Calculated properties

- HfNbVN3 (P312, No. 149): DFT-LDA magnetic moment 0.1 μB/atom
- MoTiSiGe3 (C2), -0.75% biaxial strain in the (010) plane: HSE calculated band gap 0.0 eV